crystal; space group; system; method; result
Pt₂In₆Te; I4/mmm; wavelength: 800, thickness: 10; PBE, from the optical spectrum; intraband plasma energy ħω_p 4.88 eV
NiHf2S4; Cm; -; r2SCAN+rVV10; volume per atom 18.7 Å³/atom
In₃SeCl₇; P3m1; -; HSE06 with spin-orbit coupling; "direct–fundamental bandgap difference ΔE_g in HSE06 with SOC 0.02 eV; valley splitting energy at the top of the valence band with the HSE06 hybrid functional 39 meV"
Y₄S₅; I4/m; -; r²SCAN; volume per atom 23.2 Å³/atom